Compound & Space group & Case & Theory & a-axis lattice constant [Å] & Cell length b [Å] & c lattice constant [Å] & ρ [g/cm3] & Average nearest-neighbor distance ⟨d$_{NN}$⟩ [Å] & Shortest Co nearest-neighbour distance [Å] \\
\hline
monoclinic Al1 Co1 Ni1 & Cm & +2% biaxial strain in the (001) plane & DFT (PBE) & 12.60 & 2.840 & 4.007 & 6.726 & 2.444 & 2.434 \\